Crystal; Space group; Theory; N(E) within ~0.4 eV of E_F [states/eV per atom]
NiZn3; #139; r2SCAN; 0.284
SrInBi2; #123; HISS+SOC; 0.376